{"formula": "CsBr", "sg": "P6₃/mmc", "xc": "r2SCAN", "isotropic shear modulus μ (Hill approximation) [GPa]": 2.19, "E_Hill [GPa]": 6.06, "total energy with respect to the CsCl structure type [meV/atom]": 64.15, "ν (Hill average)": 0.387, "experiment": "CsBr (CsCl structure, Pm-3m): Young's modulus = 22.39 GPa (polycrystal, 298 K, Voigt-Reuss-Hill average of single-crystal constants, from single-crystal elastic constants); CsBr (CsCl type, Pm-3m): Poisson's ratio = 0.262 (single crystal, 298 K, Hill average of single-crystal constants, ultrasonic pulse); CsBr (Pm-3m): shear modulus = 8.8 GPa"}
{"formula": "WMoNi₆", "sg": "P6̄m2", "xc": "MACE-MPA-0 (machine-learned potential)", "isotropic shear modulus μ (Hill approximation) [GPa]": 88.46, "E_Hill [GPa]": 232.7, "second-order elastic constant C11 [GPa]": 330.1, "second-order elastic constant C12 [GPa]": 145.9, "second-order elastic constant C13 [GPa]": 140.5, "second-order elastic constant C33 [GPa]": 374.8}